Calculated properties

* Ag₃AsS₄ [Pmn2₁, no. 31]: HISS calculated band gap 2.17 eV
* Ga2Al2N3P [R3m]: BEEF-vdW density of states within about 0.2 eV of the Fermi level 0.080 states/eV per atom
* La2Pt3Zn2 [P21/m], Au substituting for Zn, 1 in 8: optPBE-vdW density of states within about 0.4 eV of the Fermi level 0.502 states/eV per atom
* Ge₁₀Si₅C [Pm, no. 6], P substituting for Ge (P(Ge)) (site 3 of 10), on 1 of 20 sublattice sites: HSEsol density of states within about 0.4 eV of the Fermi level 0.090 states/eV per atom